| formula | space group | system | functional | remark | result | experimental value |
|---|---|---|---|---|---|---|
| CaBeB2O5 | P21/c | - | r2SCAN | without LO-TO splitting | highest optical phonon frequency at Γ 1440 cm⁻¹ | - |
| Ba4O3F2 | C2/m | - | r2SCAN | - | specific heat at constant volume at 298 K 0.329 kJ/(kg K) | - |
| orthorhombic Pd3B | Pnma | - | r2SCAN | - | energy below which phonons contribute half of the electrical resistivity at 77 K 13 meV | - |
| C7H5KOS | C2/c | holes | r2SCAN with spin–orbit coupling | The holes are so heavy that they may hop rather than move in bands, which the calculation assumes | highest power factor normalised by the relaxation time at 300 K 2.9 ×10¹⁰ W/(m K² s); highest power factor normalised by the relaxation time at 600 K 2.9 ×10¹⁰ W/(m K² s); highest power factor normalised by the relaxation time at 900 K 3.2 ×10¹⁰ W/(m K² s) | - |
| triclinic Hg(HF)2(AsF6)2 | P-1 | - | r2SCAN+rVV10 | - | max. phonon frequency 3413 cm⁻¹; ω_LO,max at Γ 3411 cm⁻¹; phonon band centre 449 cm⁻¹; Debye temperature Θ_D based on the mean phonon frequency ⟨ω⟩ 861 K; maximum phonon gap 2534 cm⁻¹; vibrational zero-point energy 83.5 meV atom⁻¹ | - |
| C14H6AgN7O3 | Cm | - | r2SCAN with spin–orbit coupling | - | σ/τ in the direction of maximum conductivity at zero doping and T = 900 K 0.0024 ×10¹⁸ per Ω m s; undoped σ/τ along the second-best conducting axis at 900 K 0.00015 ×10¹⁸ per Ω m s; smallest principal value of intrinsic σ/τ at 900 K 2.6e-05 ×10¹⁸ per Ω m s | - |
| K2NiF4-type Rb2MgF4 | - | electron transport | r2SCAN with spin–orbit coupling | - | highest power factor normalised by the relaxation time at 300 K 3.0 ×10¹⁰ W/(m K² s); highest power factor normalised by the relaxation time at 600 K 8.2 ×10¹⁰ W/(m K² s); highest power factor normalised by the relaxation time at 900 K 15 ×10¹⁰ W/(m K² s) | - |
| tetragonal MnCo5Al4 | P4/mmm | - | PBEsol | - | 300 K current-weighted mean free path of conduction electrons 43 nm; net majority-spin polarisation of the electric current -67 % | - |
| orthorhombic Na3RhH6 | Pnma | - | r2SCAN | - | H a-axis RMS displacement at 298 K 0.185 Å; rms displacement of H along the b axis at 298 K 0.206 Å; root-mean-square displacement of hydrogen along the c axis at 298 K 0.194 Å | - |
| Na3Mg(CO3)(PO4) | P21/m | electrons | HSE06 with spin–orbit coupling | - | thermoelectric power (TEP) at 900 K with doping of 1e+18 per cubic centimetre -571 uV/K; thermoelectric power (TEP) at 900 K with doping of 1e+19 per cubic centimetre -374 uV/K; thermoelectric power (TEP) at 900 K with doping of 1e+20 per cubic centimetre -186 uV/K | - |
| monoclinic Ca4Hf4O11 | Pm | - | r2SCAN | - | Ca a-axis RMS displacement at 298 K 0.088 Å; rms displacement of Ca along the b axis at 298 K 0.095 Å; root-mean-square displacement of calcium along the c axis at 298 K 0.085 Å; Hf a-axis RMS displacement at 298 K 0.057 Å; rms displacement of Hf along the b axis at 298 K 0.062 Å; root-mean-square displacement of hafnium along the c axis at 298 K 0.056 Å | - |
| In2Se3 | Imm2 | - | r2SCAN and r2SCAN+rVV10 | - | static dielectric constant 12.0 | In2Se3 (phase not stated): static permittivity 16.68 |
| triclinic FeSi4P4 | P1 | - | r2SCAN | - | mean energy of the longitudinal polar phonons 49 meV | - |
| hexagonal gallium phosphite (Ga2(HPO3)3) | P63/m | - | HSE06 | - | ε_inf 2.60; refractive index (RI) 1.61; double refraction 0.026; below-gap reflectance 0.055; electronic contribution to the polarizability 16.4 Å³ per formula unit | - |
| monoclinic CrPSe4 | C2/m | at 600 K | r2SCAN+rVV10 | - | third-order force as a percentage of the second-order force for classical thermal displacements 24; percentage share of four-phonon interactions in the scattering of heat-conducting phonons 12; percentage contribution of tunneling to thermal conductivity 5 | - |
| orthorhombic molybdenum trioxide (MoO3) | Cmcm | - | r2SCAN with spin–orbit coupling | The undoped crystal's own electrons and holes change the coefficient by 10 μV/K or more up to 10¹⁸ per cm³ at 300 K, up to 10²⁰ at 600 K and up to 10²⁰ at 900 K, and the second set's often at heavier doping and lower temperature too. Those values, of which some even have their sign reversed, hang on the gap, and on giving electrons and holes the same relaxation time. r2SCAN usually makes a gap too narrow. HSE06 gives these bands a gap of 1.10 eV | undoped electrical conductivity over relaxation time along the a axis at 300 K 0.022 ×10¹⁸ per Ω m s; undoped electrical conductivity over relaxation time along the a axis at 600 K 1.2 ×10¹⁸ per Ω m s; undoped electrical conductivity over relaxation time along the a axis at 900 K 5.5 ×10¹⁸ per Ω m s; b-axis electrical conductivity per relaxation time σ/τ of the undoped material at 300 K 1.2e-05 ×10¹⁸ per Ω m s; b-axis electrical conductivity per relaxation time σ/τ of the undoped material at 600 K 0.00036 ×10¹⁸ per Ω m s; b-axis electrical conductivity per relaxation time σ/τ of the undoped material at 900 K 0.0011 ×10¹⁸ per Ω m s | - |